Simulation summary

compound	space group	system	method	remark	ordinary Hall coefficient R0 at 295 K in a weak field parallel to a (negative for electron-like carriers) [×10⁻¹⁰ m³/C]	RH (ordinary, B → 0, B ∥ c, T = 295 K, negative if electron-like) [×10⁻¹⁰ m³/C]	directional mean of the ordinary Hall coefficient for ωcτ ≪ 1 at 295 K (RH < 0 for electrons) [×10⁻¹⁰ m³/C]
ThSi2-type YSi2	I41/amd	r2SCAN structure	PBEsol + Boltzmann transport with a constant relaxation time	the same calculation in r2SCAN missed its lab check on Hall coefficients for a constant mean free path	-0.863	-4.26	-1.99